CaIrIn2 (Cmcm, orthorhombic) | r²SCAN | average volume per atom: 22.4 Å³ per atom
SrCuAu4Al2 (R-3m, rhombohedral) | r²SCAN | unscreened Drude plasma energy: 5.74 eV | lowest principal unscreened plasma frequency: 2.93 eV | lowest plasmon energy: 11.90 eV | Q_LSP (−ε′/ε″) at 633 nm: 0.60 | solar absorptance of an opaque sample: 28 % | visible transmittance T_vis at a film thickness of 10 nm: 26 %
Ag4Sn2Te5 (R-3m, rhombohedral) | r²SCAN+rVV10 | density of states at the Fermi level with spin-orbit coupling: 0.45 per eV per atom
Rb2LiNpS4 (P2/m, monoclinic) | r²SCAN+rVV10 | b-axis hole effective mass: 1.0 mₑ